Computed values

| crystal | symmetry | method | intraband plasma frequency [eV] | square root of the mean-square Fermi velocity [×10⁵ m/s] | ρλ [×10⁻¹⁶ Ω m²] | minimum plasma energy ħω_p [eV] | maximum plasma frequency [eV] | electrical resistivity times electron mean free path (ρ·λ) for transport along the best axis [×10⁻¹⁶ Ω m²] |
|---|---|---|---|---|---|---|---|---|
| Ca4SnAs | P4/mmm | r²SCAN | 1.40 | 3.03 | 82.6 | 1.38 | 1.43 | 75.4 |
| Sr2Zn | I4/mmm, no. 139 | r²SCAN | 3.39 | 5.94 | 27.6 | 3.20 | 3.48 | 24.3 |
| SrCa5 | Cm, no. 8 | r²SCAN | 1.16 | 2.76 | 113 | 1.12 | 1.20 | 103 |
| La2Ir | Cmc2_1, no. 36 | r²SCAN | 2.08 | 2.85 | 36.3 | 1.77 | 2.56 | 24.7 |